Calculated properties

RbTlAl2O4 (rubidium thallium aluminum oxide) in Pbca was studied in DFT-r2SCAN, where its ΔE_f equals -2.56 eV per atom.

Mg4Al2Te7 (magnesium aluminum telluride) in C2 was studied in r2SCANh, where its ΔE_f equals -0.90 eV per atom.

Within r2SCAN+rVV10, BiO2 (bismuth oxide) in C2/c is found to have a ΔE_f of -1.17 eV per atom.

Within DFT-r2SCAN, Ca9Pd intermetallic in Cmcm is found to have a ΔE_f of -0.16 eV per atom.

ScAsS in Pnma was studied in DFT-r2SCAN, where its ΔE_f equals -1.46 eV per atom.

NaZn4AuSc2O8 in R-3m was studied in DFT-PBEsol, where its ΔE_f equals -2.02 eV per atom.

V2O5 (vanadium oxide) in Ama2 was studied in DFT-HSE06, where its ΔE_f equals -2.35 eV per atom. Measurements on V2O5 (Pmmn) find a formation enthalpy of -2.3 eV/atom (298 K).

Within DFT-HSE06, Ba2Te7O16 in P2 is found to have a ΔE_f of -1.22 eV per atom.

Within r2SCAN+rVV10, HgMo3S6 (mercury molybdenum sulfide) in P6_322 is found to have a ΔE_f of -0.82 eV per atom.

GaAl2Sb3 (gallium aluminum antimonide) in Cc was studied in r2SCAN+rVV10, where its ΔE_f equals -0.22 eV per atom.

Within DFT-r2SCAN, Zr3W4N12 in P4/nbm is found to have a ΔE_f of -0.85 eV per atom.

KY2AgO4 in P-3m1 was studied in DFT-r2SCAN, where its ΔE_f equals -2.75 eV per atom.

Within DFT-r2SCAN, ordered Ga0.25Al0.75N in P-43m is found to have a ΔE_f of -1.37 eV per atom.

PbSnS3 in Pnma was studied in r2SCAN+rVV10, where its ΔE_f equals -0.60 eV per atom.

MgZr3N4 (magnesium zirconium nitride) in Pm-3m was studied in DFT-r2SCAN, where its ΔE_f equals -1.81 eV per atom.

Zn3In2F8 in C2/m was studied in r2SCAN+rVV10, where its ΔE_f equals -2.33 eV per atom.

Within r2SCAN+rVV10, MgIn6As4Se4 in P-42m is found to have a ΔE_f of -0.61 eV per atom.

ScZr3MoTc7 intermetallic in Pmm2 was studied in DFT-r2SCAN, where its ΔE_f equals -0.26 eV per atom.

Within PBE0, CsRbSiO3 in C2/m is found to have a ΔE_f of -2.33 eV per atom.

CaCu3Ti4O12 in Im-3 was studied in r2SCAN+U, where its ΔE_f equals -2.59 eV per atom.

Na4Ag3Al10Si4 (sodium silver aluminum silicide) in I4/mmm was studied in DFT-r2SCAN, where its ΔE_f equals -0.08 eV per atom.

Within DFT-r2SCAN, GaAlB2O6 in P2_1/c is found to have a ΔE_f of -2.60 eV per atom.

Within HSEsol, ZrTi3O8 in P2/c is found to have a ΔE_f of -3.39 eV per atom.

Within r2SCAN+rVV10, ZnIn2TeS3 in P2/m is found to have a ΔE_f of -0.71 eV per atom.